Computed values

Crystal	Symmetry	Functional	Result
cobalt orthotellurate	C2/c	r2SCAN+U	density 5.88 g/cm³; energy above competing phases -16 meV/atom
ScTmLi₂O₄	R3̄m	DFT (r2SCAN)	volume 10.9 Å³ per atom
SnCrCs₂Cl₆	Fm3̄m	DFT (PBE)	largest atomic moment 3.41 μB; magnetisation 0.15 T; size of the spin polarisation at Fermi level 100 %; lead of parallel spins over the best other order 8 meV per magnetic atom
GaBaSiH	P3m1	hybrid DFT (HSE06)	calculated least direct gap 1.52 eV; density 4.74 g/cm³